Computed values

At the r2SCAN+rVV10 level, the reaction MoOCl4 → MoOCl3* + Cl* at a full inhibitor layer of aniline (bound by aniline → C6H6N* + ½ H2; 2.6 per nm²) on Mo(110) (clean surface) (1.54 nm² cell) (remark: not checked against measurements; the inhibitors move aside, over an unknown barrier) shows an energy of the adsorbed products relative to the separated reactants of -1.88 eV.

At the RPBE//rev-vdW-DF2 level, the reaction Co(Me-amd)* + H* → Co* + HMe-amd* on Co(0001) (HMe-amd: N,N'-dimethylacetamidine, Me-amd: N,N'-dimethylacetamidinate) (remark: the saddle is only one stage's, and another may be higher; DFT didn't follow the whole path) shows an E_a relative to separately adsorbed reactants of 1.98 eV.

According to ωB97M-V//ωB97X-D3(BJ), the gas-phase ligand exchange MoF6 + BCl3 → MoClF5 + BCl2F has a κ_Eck at 100 °C for the highest-lying TS of 1, a κ_Eck at 200 °C for the highest-lying TS of 1, a κ_Eck at 300 °C for the highest-lying TS of 1 and a κ_Eck at 400 °C for the highest-lying TS of 1.

At the B2GP-PLYP-D3(BJ)//ωB97X-D3(BJ) level, the gas-phase ion-pair formation e⁻ + TeH(OMe) → TeH⁻ + OCH3⁺ (rearranged) + e⁻ (remark: not checked against measurements) shows a thermodynamic threshold energy at 0 K of 7.23 eV.